Simulation summary

Q: What does scalar-relativistic Hartree-Fock give for the neon–zirconium neutral-atom pair in isolation (lowest electronic state found, classical scattering, repulsive part of the potential, vs. center-of-mass energy) (remark: not checked against measurements)?
A: The momentum-transfer cross section (at 100 eV) is 3.12 Å², the momentum-transfer cross section (at 300 eV) is 1.78 Å², the momentum-transfer cross section (at 1000 eV) is 0.899 Å² and the momentum-transfer cross section (at 3000 eV) is 0.408 Å².

Task: estimate the scalar-relativistic MP2 result for the chlorine–rubidium neutral-atom pair in isolation (lowest electronic state found, classical scattering, repulsive part of the potential, vs. center-of-mass energy) (remark: not checked against measurements).
Answer: momentum-transfer cross section (at 100 eV) 4.24 Å², momentum-transfer cross section (at 300 eV) 2.46 Å² and momentum-transfer cross section (at 1000 eV) 1.16 Å²

Q: What does scalar-relativistic r²SCAN give for the neon–tantalum neutral-atom pair in isolation (lowest electronic state found, classical scattering, repulsive part of the potential, vs. center-of-mass energy) (remark: not checked against measurements)?
A: The momentum-transfer cross section (at 100 eV) is 3.27 Å², the momentum-transfer cross section (at 300 eV) is 1.94 Å², the momentum-transfer cross section (at 1000 eV) is 1.02 Å² and the momentum-transfer cross section (at 3000 eV) is 0.509 Å².

Task: estimate the scalar-relativistic MP2 result for the gold–thallium neutral-atom pair in isolation (lowest electronic state found, classical scattering, repulsive part of the potential, vs. center-of-mass energy) (remark: not checked against measurements).
Answer: momentum-transfer cross section (at 100 eV) 6.19 Å² and momentum-transfer cross section (at 300 eV) 4.12 Å²

Task: estimate the scalar-relativistic MP2 result for an isolated pair of neutral Rb and Lu atoms (lowest electronic state found, classical scattering by the repulsive part of the potential, by centre-of-mass energy) (remark: not checked against measurements).
Answer: momentum-transfer cross section (at 100 eV) 5.09 Å², momentum-transfer cross section (at 300 eV) 3.18 Å², momentum-transfer cross section (at 1000 eV) 1.77 Å² and momentum-transfer cross section (at 3000 eV) 0.989 Å²

Task: estimate the scalar-relativistic r²SCAN result for an isolated pair of neutral C and Ta atoms (lowest electronic state found, classical scattering by the repulsive part of the potential, by centre-of-mass energy) (remark: not checked against measurements).
Answer: momentum-transfer cross section (at 100 eV) 2.56 Å², momentum-transfer cross section (at 300 eV) 1.56 Å², momentum-transfer cross section (at 1000 eV) 0.780 Å² and momentum-transfer cross section (at 3000 eV) 0.365 Å²

Q: What does scalar-relativistic ωB97M-V give for the oxygen–nickel neutral-atom pair in isolation (lowest electronic state found, classical scattering, repulsive part of the potential, vs. center-of-mass energy) (remark: not checked against measurements)?
A: The momentum-transfer cross section (at 100 eV) is 2.05 Å², the momentum-transfer cross section (at 300 eV) is 1.18 Å², the momentum-transfer cross section (at 1000 eV) is 0.595 Å² and the momentum-transfer cross section (at 3000 eV) is 0.264 Å².

Task: estimate the scalar-relativistic ωB97M-V result for the zirconium–antimony neutral-atom pair in isolation (lowest electronic state found, classical scattering, repulsive part of the potential, vs. center-of-mass energy) (remark: not checked against measurements).
Answer: momentum-transfer cross section (at 100 eV) 5.51 Å², momentum-transfer cross section (at 300 eV) 3.41 Å², momentum-transfer cross section (at 1000 eV) 1.87 Å² and momentum-transfer cross section (at 3000 eV) 1.01 Å²

Task: estimate the scalar-relativistic Hartree-Fock result for the hydrogen–titanium neutral-atom pair in isolation (lowest electronic state found, classical scattering, repulsive part of the potential, vs. center-of-mass energy) (remark: not checked against measurements).
Answer: momentum-transfer cross section (at 100 eV) 0.810 Å², momentum-transfer cross section (at 300 eV) 0.358 Å², momentum-transfer cross section (at 1000 eV) 0.111 Å² and momentum-transfer cross section (at 3000 eV) 0.0296 Å²

Q: What does scalar-relativistic r²SCAN give for an isolated pair of neutral K and Ta atoms (lowest electronic state found, classical scattering by the repulsive part of the potential, by centre-of-mass energy) (remark: not checked against measurements)?
A: The momentum-transfer cross section (at 100 eV) is 4.31 Å², the momentum-transfer cross section (at 300 eV) is 2.64 Å², the momentum-transfer cross section (at 1000 eV) is 1.42 Å² and the momentum-transfer cross section (at 3000 eV) is 0.737 Å².

Q: What does scalar-relativistic MP2 give for the helium–argon neutral-atom pair in isolation (lowest electronic state found, classical scattering, repulsive part of the potential, vs. center-of-mass energy) (remark: the same calculation in r2SCAN missed its lab check on noble gases' repulsion below 80 eV)?
A: The momentum-transfer cross section (at 100 eV) is 1.28 Å², the momentum-transfer cross section (at 300 eV) is 0.566 Å², the momentum-transfer cross section (at 1000 eV) is 0.191 Å² and the momentum-transfer cross section (at 3000 eV) is 0.0552 Å².

Task: estimate the scalar-relativistic MP2 result for the rubidium–antimony neutral-atom pair in isolation (lowest electronic state found, classical scattering, repulsive part of the potential, vs. center-of-mass energy) (remark: not checked against measurements).
Answer: momentum-transfer cross section (at 100 eV) 5.47 Å², momentum-transfer cross section (at 300 eV) 3.34 Å², momentum-transfer cross section (at 1000 eV) 1.84 Å² and momentum-transfer cross section (at 3000 eV) 0.963 Å²

Task: estimate the scalar-relativistic LDA result for an isolated pair of neutral N and Ag atoms (lowest electronic state found, classical scattering by the repulsive part of the potential, by centre-of-mass energy) (remark: not checked against measurements).
Answer: momentum-transfer cross section (at 100 eV) 2.56 Å², momentum-transfer cross section (at 300 eV) 1.54 Å², momentum-transfer cross section (at 1000 eV) 0.782 Å² and momentum-transfer cross section (at 3000 eV) 0.350 Å²

Task: estimate the scalar-relativistic CCSD(T) result for the gallium–technetium neutral-atom pair in isolation (lowest electronic state found, classical scattering, repulsive part of the potential, vs. center-of-mass energy) (remark: not checked against measurements).
Answer: momentum-transfer cross section (at 100 eV) 4.25 Å², momentum-transfer cross section (at 300 eV) 2.64 Å², momentum-transfer cross section (at 1000 eV) 1.44 Å² and momentum-transfer cross section (at 3000 eV) 0.785 Å²

Q: What does scalar-relativistic Hartree-Fock give for the fluorine–indium neutral-atom pair in isolation (lowest electronic state found, classical scattering, repulsive part of the potential, vs. center-of-mass energy) (remark: not checked against measurements)?
A: The momentum-transfer cross section (at 100 eV) is 3.25 Å², the momentum-transfer cross section (at 300 eV) is 1.89 Å², the momentum-transfer cross section (at 1000 eV) is 0.936 Å² and the momentum-transfer cross section (at 3000 eV) is 0.433 Å².

Q: What does scalar-relativistic ωB97M-V give for the beryllium–lutetium neutral-atom pair in isolation (lowest electronic state found, classical scattering, repulsive part of the potential, vs. center-of-mass energy) (remark: not checked against measurements)?
A: The momentum-transfer cross section (at 100 eV) is 2.39 Å², the momentum-transfer cross section (at 300 eV) is 1.31 Å², the momentum-transfer cross section (at 1000 eV) is 0.605 Å² and the momentum-transfer cross section (at 3000 eV) is 0.267 Å².

Q: What does scalar-relativistic LDA give for an isolated pair of neutral Ga and Ge atoms (lowest electronic state found, classical scattering by the repulsive part of the potential, by centre-of-mass energy) (remark: not checked against measurements)?
A: The momentum-transfer cross section (at 100 eV) is 3.63 Å², the momentum-transfer cross section (at 300 eV) is 2.33 Å², the momentum-transfer cross section (at 1000 eV) is 1.29 Å² and the momentum-transfer cross section (at 3000 eV) is 0.660 Å².

Q: What does scalar-relativistic MP2 give for an isolated pair of neutral Cr and Xe atoms (lowest electronic state found, classical scattering by the repulsive part of the potential, by centre-of-mass energy) (remark: not checked against measurements; less sure, as one determinant describes the pair poorly)?
A: The momentum-transfer cross section (at 100 eV) is 4.76 Å², the momentum-transfer cross section (at 300 eV) is 2.90 Å², the momentum-transfer cross section (at 1000 eV) is 1.51 Å² and the momentum-transfer cross section (at 3000 eV) is 0.784 Å².

Task: estimate the scalar-relativistic LDA result for the zinc–technetium neutral-atom pair in isolation (lowest electronic state found, classical scattering, repulsive part of the potential, vs. center-of-mass energy) (remark: not checked against measurements).
Answer: momentum-transfer cross section (at 100 eV) 4.07 Å², momentum-transfer cross section (at 300 eV) 2.54 Å², momentum-transfer cross section (at 1000 eV) 1.41 Å² and momentum-transfer cross section (at 3000 eV) 0.769 Å²

Task: estimate the scalar-relativistic r²SCAN result for the lithium–lutetium neutral-atom pair in isolation (lowest electronic state found, classical scattering, repulsive part of the potential, vs. center-of-mass energy) (remark: not checked against measurements).
Answer: momentum-transfer cross section (at 100 eV) 2.13 Å², momentum-transfer cross section (at 300 eV) 1.11 Å², momentum-transfer cross section (at 1000 eV) 0.501 Å² and momentum-transfer cross section (at 3000 eV) 0.213 Å²

Task: estimate the scalar-relativistic LDA result for the He + He system (two neutral atoms in free space) (lowest electronic state found, classical scattering, repulsive part of the potential, vs. center-of-mass energy) (remark: the same calculation in r2SCAN missed its lab check on noble gases' repulsion below 80 eV).
Answer: momentum-transfer cross section (at 100 eV) 0.302 Å² and momentum-transfer cross section (at 300 eV) 0.0825 Å²

Q: What does scalar-relativistic MP2 give for the oxygen–iron neutral-atom pair in isolation (lowest electronic state found, classical scattering, repulsive part of the potential, vs. center-of-mass energy) (remark: not checked against measurements; far from CCSD(T), as second order isn't enough)?
A: The momentum-transfer cross section (at 100 eV) is 1.92 Å², the momentum-transfer cross section (at 300 eV) is 1.15 Å², the momentum-transfer cross section (at 1000 eV) is 0.585 Å² and the momentum-transfer cross section (at 3000 eV) is 0.252 Å².

Task: estimate the scalar-relativistic LDA result for the strontium–lead neutral-atom pair in isolation (lowest electronic state found, classical scattering, repulsive part of the potential, vs. center-of-mass energy) (remark: not checked against measurements).
Answer: momentum-transfer cross section (at 100 eV) 5.72 Å², momentum-transfer cross section (at 300 eV) 3.59 Å², momentum-transfer cross section (at 1000 eV) 2.04 Å² and momentum-transfer cross section (at 3000 eV) 1.11 Å²

Task: estimate the scalar-relativistic CCSD(T) result for the germanium–rhenium neutral-atom pair in isolation (lowest electronic state found, classical scattering, repulsive part of the potential, vs. center-of-mass energy) (remark: not checked against measurements; less sure, as one determinant describes the pair poorly).
Answer: momentum-transfer cross section (at 100 eV) 4.62 Å²

Task: estimate the scalar-relativistic LDA result for the calcium–tellurium neutral-atom pair in isolation (lowest electronic state found, classical scattering, repulsive part of the potential, vs. center-of-mass energy) (remark: not checked against measurements).
Answer: momentum-transfer cross section (at 100 eV) 4.85 Å², momentum-transfer cross section (at 300 eV) 2.88 Å², momentum-transfer cross section (at 1000 eV) 1.45 Å² and momentum-transfer cross section (at 3000 eV) 0.719 Å²

Q: What does scalar-relativistic r²SCAN give for the rubidium–lanthanum neutral-atom pair in isolation (lowest electronic state found, classical scattering, repulsive part of the potential, vs. center-of-mass energy) (remark: not checked against measurements)?
A: The momentum-transfer cross section (at 100 eV) is 5.89 Å², the momentum-transfer cross section (at 300 eV) is 3.55 Å², the momentum-transfer cross section (at 1000 eV) is 1.88 Å² and the momentum-transfer cross section (at 3000 eV) is 0.997 Å².

Task: estimate the scalar-relativistic MP2 result for an isolated pair of neutral Rb and Rh atoms (lowest electronic state found, classical scattering by the repulsive part of the potential, by centre-of-mass energy) (remark: not checked against measurements; less sure, as one determinant describes the pair poorly; far from CCSD(T), as second order isn't enough).
Answer: momentum-transfer cross section (at 100 eV) 4.56 Å², momentum-transfer cross section (at 300 eV) 3.00 Å², momentum-transfer cross section (at 1000 eV) 1.70 Å² and momentum-transfer cross section (at 3000 eV) 0.885 Å²

Q: What does scalar-relativistic LDA give for an isolated pair of neutral Ga and Pb atoms (lowest electronic state found, classical scattering by the repulsive part of the potential, by centre-of-mass energy) (remark: not checked against measurements)?
A: The momentum-transfer cross section (at 100 eV) is 4.80 Å², the momentum-transfer cross section (at 300 eV) is 3.15 Å², the momentum-transfer cross section (at 1000 eV) is 1.79 Å² and the momentum-transfer cross section (at 3000 eV) is 0.989 Å².

Task: estimate the scalar-relativistic MP2 result for an isolated pair of neutral H and He atoms (lowest electronic state found, classical scattering by the repulsive part of the potential, by centre-of-mass energy) (remark: not checked against measurements).
Answer: momentum-transfer cross section (at 100 eV) 0.119 Å² and momentum-transfer cross section (at 300 eV) 0.0329 Å²

Q: What does scalar-relativistic PBE0 give for the chlorine–copper neutral-atom pair in isolation (lowest electronic state found, classical scattering, repulsive part of the potential, vs. center-of-mass energy) (remark: not checked against measurements)?
A: The momentum-transfer cross section (at 100 eV) is 2.98 Å², the momentum-transfer cross section (at 300 eV) is 1.80 Å², the momentum-transfer cross section (at 1000 eV) is 0.962 Å² and the momentum-transfer cross section (at 3000 eV) is 0.459 Å².

Q: What does scalar-relativistic LDA give for the fluorine–antimony neutral-atom pair in isolation (lowest electronic state found, classical scattering, repulsive part of the potential, vs. center-of-mass energy) (remark: not checked against measurements)?
A: The momentum-transfer cross section (at 100 eV) is 3.20 Å², the momentum-transfer cross section (at 300 eV) is 1.93 Å², the momentum-transfer cross section (at 1000 eV) is 0.952 Å² and the momentum-transfer cross section (at 3000 eV) is 0.443 Å².

Task: estimate the scalar-relativistic ωB97M-V result for the potassium–zirconium neutral-atom pair in isolation (lowest electronic state found, classical scattering, repulsive part of the potential, vs. center-of-mass energy) (remark: not checked against measurements).
Answer: momentum-transfer cross section (at 100 eV) 4.29 Å², momentum-transfer cross section (at 300 eV) 2.53 Å², momentum-transfer cross section (at 1000 eV) 1.27 Å² and momentum-transfer cross section (at 3000 eV) 0.607 Å²